Computed values

TiCoPtCu in Pmmm, Cd substituting for Cu, 1 in 8; DFT (PBEsol); lattice parameter along the a axis: 3.515 Å; lattice parameter b: 3.760 Å; cell parameter along the c axis: 3.918 Å; mean dopant–neighbour distance over the 12 closest atoms: 2.711 Å; ΔV_atom/V_atom: 1.955 %
BaCuPS₄ in I-4, No. 82; r2SCAN meta-GGA; lattice parameter along the a axis: 6.803 Å; cell parameter along the c axis: 7.947 Å